1. Ba4InIrO8 (111) [Cmmm, No. 65], outermost layer O, subsurface 2 Ba, from the bulk band edges: r²SCAN electron affinity χ 2.22 eV
2. Ca3Al2As4 [C2/c, No. 15], point defect As_Al, in the growth regime where the defect forms most readily: r2SCAN with HSE06 band edges (remark: further charges may be stable) formation energy ΔE_f with the Fermi level at the center of the bandgap 1.19 eV
3. LaBi [Fm-3m], (110) surface, ending in LaBi over LaBi: r2SCAN+rVV10 outward displacement of the outermost La atoms relative to the slab centre -0.18 angstrom, outward displacement of the outermost Bi atoms relative to the slab centre 0.08 angstrom
4. BaAgSF [P4/nmm, No. 129], point defect V_S: HSE06 (remark: further charges may be stable) (+2/0) level relative to the valence band maximum 0.95 eV, (+2/0) level's depth below the conduction band minimum 1.58 eV